Computed values

formula & space group & case & method & remark & result \\
\hline
Ga2Cu & P-3m1 & on the lattice of Al2Cu & WC & - & electronic DOS in a window of about ±0.2 eV centered on the Fermi energy 0.282 states/eV per atom; mean Fermi velocity ⟨v$_F$⟩ 10.53 10⁵ m/s \\
VTaN2 & Imm2 & on the lattice of VWN2 & PBEsol & doubtful & electronic DOS in a window of about ±0.2 eV centered on the Fermi energy 0.092 states/eV per atom \\